DFT results

reaction Rh(EtCp)* → Rh(cyclo[C(CHCH3)CHCHCHCH])* + H* on Rh(111) precovered with 3.0 I per nm², supercell area of 1.01 nm² by optB88-vdW//rev-vdW-DF2 (remark: the same calculation in rev-vdW-DF2 missed its lab check on clean surfaces' barriers) => barrier height from the adsorbed reactant to the transition state 0.99 eV, reverse activation barrier from the separately adsorbed products 1.02 eV, change in apparent activation energy relative to the clean surface, both measured from the gas phase 0.14 eV